film of HfO<sub>2</sub> on SiO<sub>2</sub>-covered Si(001), O atom (bonded to 2 Si at 1.62 Å with an angle of 146°; 2.5 Å into the amorphous SiO2 from the Si/SiO2 interface at the channel's upper face) in a stack / HSE06 ΔSCF (remark: atoms' shifts narrowly missed their lab check; one small model of the interface) / shift in oxygen 1s binding energy from the average for atoms inside the amorphous SiO<sub>2</sub> layer atop the channel: 0.00 eV
Si2N2O (Cmc21), vacancy of N, charge +1, atom: O with 2 Si at 1.60 to 1.65 Å, 2.6 Å from the defect / r²SCAN ΔSCF (remark: such values missed their lab check) / binding-energy shift of the O 1s photoemission peak from its position in the defect-free material: 0.91 eV / initial-state O 1s binding-energy shift with respect to the pristine crystal: 1.15 eV / final-state contribution to the O 1s core-level shift relative to the perfect crystal: -0.24 eV
amorphous mixed oxide of indium, gallium and zinc in the atomic proportions 2:2:1, O atom (neighbours In at 2.06 Å (which has 5 O), In at 2.07 Å (5 O), In at 2.09 Å (5 O); 2.73 Å from the defect) at interstitial H (charge -1; as H on metal; nearest metals Zn at 1.6 Å, In at 2.3 Å, In at 2.6 Å, Ga at 3.4 Å and In at 3.6 Å) / r²SCAN ΔSCF (remark: not checked against measurements; a learned potential made the glass; usually not the lowest form at this charge; without the cell's charged background, about 0.2 eV higher per unit of positive charge) / O 1s binding energy relative to the average for oxygen in the defect-free film: -0.25 eV
bare, unpassivated amorphous InGaZnO<sub>4</sub>, O atom (bonded to Ru, and to In of the surface) of intact adsorbed RuO4, coverage 0.86 per nm² / r²SCAN ΔSCF on r²SCAN+rVV10 geometries (remark: not checked against measurements; one small patch, and a learned potential made the glass; less sure, as electrons probably drifted into a level that the hole pulls down) / chemical shift ΔE<sub>b</sub> of the oxygen 1s binding energy relative to oxygen bonded to ruthenium in RuO<sub>4</sub> vapour: -2.95 eV / electronic relaxation part of the oxygen 1s XPS shift, referenced to O attached to Ru in RuO<sub>4</sub> vapour: -2.37 eV
hydroxylated (-111) face of monoclinic-phase ZrO<sub>2</sub> bearing 4.5 bridging OH groups per square nanometer, O atom (in C4H10O3P; bonded to H and P, and to Zr of the surface; donating an H bond to O) of reacted BuPO3H2 (split into C4H10O3P (on Zr) and H (on O)), coverage 0.75 per nm² / r²SCAN ΔSCF on r²SCAN+rVV10 geometries (remark: not checked against measurements; other products may be lower) / core-level O 1s binding-energy shift (relative to O bonded to H and P in gaseous BuPO3H2): -1.91 eV / initial-state part of the O 1s shift (relative to O bonded to H and P in gaseous BuPO3H2): -0.07 eV / final-state (screening) part of the O 1s shift (relative to O bonded to H and P in gaseous BuPO3H2): -1.84 eV
amorphous mixed oxide of indium, gallium and zinc in the atomic proportions 3:1:1, O atom (neighbours In at 2.08 Å (which has 5 O), In at 2.20 Å (5 O), In at 2.26 Å (6 O), Zn at 2.43 Å (5 O); 2.67 Å from the defect) at interstitial H (charge -1; as H on metal; nearest metals In at 1.8 Å, Zn at 1.9 Å, Ga at 2.7 Å, In at 2.9 Å and In at 3.3 Å) / HSE06 ΔSCF on r²SCAN geometries (remark: not checked against measurements; a learned potential made the glass; usually not the lowest form at this charge; without the cell's charged background, about 0.2 eV higher per unit of positive charge) / O 1s binding energy relative to the average for oxygen in the defect-free film: -0.72 eV
α-quartz SiO<sub>2</sub>(0001) with a geminal silanol surface concentration of 9.7 × 10¹⁴ cm⁻², O atom (in CH2O; bonded to C, and to Si of the surface; accepting an H bond from O) of reacted HCHO (turned into CH3O2 (with OH from the slab, on Si)), coverage 0.70 per nm² / HSE06 ΔSCF on r²SCAN+rVV10 geometries (remark: not checked against measurements; other products may be lower) / chemical shift ΔE<sub>b</sub> of the oxygen 1s binding energy relative to oxygen bonded to carbon in HCHO vapour: -1.17 eV
amorphous mixed oxide of indium, gallium and zinc in the atomic proportions 3:1:2, O atom (neighbours Zn at 2.04 Å (which has 4 O), In at 2.07 Å (6 O), In at 2.24 Å (5 O), In at 2.29 Å (5 O); 2.71 Å from the defect) at an O vacancy (charge 0; the missing O was bonded to 3 In; nearest metals In at 1.3 Å, In at 1.9 Å, In at 2.6 Å, In at 3.6 Å and Zn at 3.8 Å) / r²SCAN ΔSCF (remark: not checked against measurements; a learned potential made the glass) / O 1s binding energy relative to the average for oxygen in the defect-free film: -0.20 eV